PBEsol run on Tl8C4Te2SeS (R3m), +2% equibiaxial strain in (11-20), other strain components zero finished: avg. in-plane stress (+ = tension) = 1.872 GPa